Formula & Space group & System & Functional & Remark & Result \\
\hline
amorphous oxide with a metal composition of In:Ga:Zn = 4:2:3 & - & O atom (bonded to 2 In, 1 Ga and 1 Zn; 3.70 Å from the defect) at interstitial H (charge -1; as a hydroxyl; nearest metals Zn at 2.5 Å, In at 2.5 Å, In at 2.5 Å, In at 2.7 Å and Zn at 2.9 Å) & LAK on r2SCAN geometries & such values missed their lab check; a learned potential made the glass; it may ionize in a larger cell; metals trap two of the electrons, and in HSE06 such forms are almost never as stable as charge +1 & nuclear quadrupole coupling constant C_Q of ¹⁷O 1.59 MHz \\
InGaZnO$_{4}$ & P2/m, No. 10 & magnesium-for-zinc substitution next to an oxygen interstitial (Mg$_{\mathrm{Zn}}$–O$_{\mathrm{i}}$), ordered cation sublattice, most stable configuration taken separately for each charge state & DFT-HSE06 & not checked against measurements & formation enthalpy change ΔH$_{f}$ of the defect (q = -2, E$_{F}$ = E$_{VBM}$) at -1.5% hydrostatic volumetric strain 79 meV; formation enthalpy change ΔH$_{f}$ of the defect (q = -2, E$_{F}$ = E$_{VBM}$) at +1.5% hydrostatic volumetric strain -91 meV; E$_{form}$(ε$_{biax}$ = -2%) − E$_{form}$(ε$_{biax}$ = 0), (001) plane, q = -2, E$_{F}$ = E$_{V}$ 513 meV; E$_{form}$(ε$_{biax}$ = +2%) − E$_{form}$(ε$_{biax}$ = 0), (001) plane, q = -2, E$_{F}$ = E$_{V}$ -592 meV; change in defect formation energy at -1% strain under uniaxial stress along [100], charge state -2, Fermi level at the VBM 61 meV; change in defect formation energy at +1% strain under uniaxial stress along [100], charge state -2, Fermi level at the VBM -64 meV \\
ScPdSi & Pnma, No. 62 & crystal structure from r2SCAN, cell edges b, a, c in order of increasing length & r2SCAN+SOC & - & specific Sharvin conductance, (001) plane 0.272 ×10¹⁵ S/m²; specific Sharvin conductance, (100) plane 0.300 ×10¹⁵ S/m²; specific Sharvin conductance, (010) plane 0.612 ×10¹⁵ S/m²; specific Sharvin conductance, (110) plane 0.536 ×10¹⁵ S/m²; specific Sharvin conductance, (101) plane 0.307 ×10¹⁵ S/m²; specific Sharvin conductance, (011) plane 0.554 ×10¹⁵ S/m² \\
Ti(OiPr)4 adsorbed on Mo(110), with half a layer of O in threefold hollows (2×1) & - & coverage 0.55 per nm², reacted: split into TiC9H21O3 (on Mo and O) and C3H7O (on Mo), 1 Ti-O bond opened & r2SCAN+rVV10 & not checked against measurements; other products may be lower & reactive adsorption energy E$_{ads}$ vs. gas-phase adsorbate (more negative = stronger binding) -3.82 eV \\
α-quartz SiO2(0001) with 9.7 geminal silanols per nm² & - & etch step (*O)SiF3 + NH3(g) → *OH + SiF3(NH2)(g) (NH3 breaking the last Si-O back bond; once the site has reacted with 1 HF), 1.44 nm² cell & rev-vdW-DF2//r2SCAN+rVV10 & r2SCAN+rVV10 missed its lab check on barriers; a better way to the gas may need less; a higher saddle may lie on the way & largest forward energy span between any two states of the reaction profile, including desorption 1.49 eV \\
MgPd$_{5}$P & P4/mmm, No. 123 & - & TASK & not checked against measurements & specific Sharvin conductance, (001) plane 0.454 ×10¹⁵ S/m²; specific Sharvin conductance, (100) plane 0.343 ×10¹⁵ S/m²; specific Sharvin conductance, (110) plane 0.365 ×10¹⁵ S/m²; specific Sharvin conductance, (101) plane 0.411 ×10¹⁵ S/m²; specific Sharvin conductance, (111) plane 0.406 ×10¹⁵ S/m²; average Sharvin conductance per unit area over all plane orientations 0.415 ×10¹⁵ S/m² \\
gas-phase reaction PCl2(OiPr) → PCl2 + OiPr & - & - & a collision-limit estimate on ωB97M-V//PBE0-D3(BJ) & not checked against measurements & upper-limit estimate of log10(k$_{∞}$ / s⁻¹) at T = 200 °C -21.6; upper-limit estimate of log10(k$_{∞}$ / s⁻¹) at T = 300 °C -14.3; upper-limit estimate of log10(k$_{∞}$ / s⁻¹) at T = 400 °C -9.2 \\
RuO$_{3}$(a) → RuO$_{2}$(a) + O(a) on the Ru(0001) surface with a preadsorbed oxygen density of 9.8 atoms/nm² & - & lateral cell area: 1.02 nm² & RPBE//rev-vdW-DF2 & any barrier to entering the layer is left out & TS energy vs. gas-phase reactant -1.26 eV \\
gas-phase reaction Ti(CH3CH(CH3)O)4 → Ti(CH3CH(CH3)O)3(CH3) + CH3CHO & - & - & PBE0-D3(BJ) & not checked against measurements & reaction enthalpy Δ$_{r}$H at T = 298 K 196.0 kJ/mol; reaction entropy ΔS at T = 298 K and p = 1 bar 185 J/(mol K) \\
monoclinic HfO2 & P21/c & Br on O's site, on the O site with 3 Hf neighbours at a mean 2.08 Å, net spin 1 μB at charge 0 and 0 μB at charge -1 & HISS & this method missed its lab check & transition level ε(0/−) measured from the VBM 6.31 eV; transition level ε(0/−) measured down from the CBM 0.26 eV \\
gas-phase dissociative electron attachment e⁻ + Sn(hmds)2 → Sn(hmds) + hmds⁻ & - & hmds: bis(trimethylsilyl)amido & ωB97M-V//ωB97X-D3(BJ) & not checked against measurements & E$_{th}$ (thermochemical, 0 K) 0.79 eV \\
diamond cubic Si & Fd$\bar{3}$m, No. 227 & carbon–vacancy pair (C$_{\mathrm{Si}}$–V$_{\mathrm{Si}}$), charge -1, spin 1/2, about Cs symmetry, nucleus: Si with 4 Si at 2.36 Å, 3.8 Å from the atom with the most spin & r2SCAN on HSE06 geometries & - & net spin within the atom's Voronoi cell 0.036 electrons \\